Compound & Symmetry & Case & Functional & Electronic density of states near the Fermi level (within about 0.2 eV) [states/eV per atom] \\
\hline
BaAg2GeSi & I4mm & - & PBEsol+SOC & 0.362 \\
SnGaIrCa & Cmc2_1 & at 2 GPa & optB88-vdW & 0.475 \\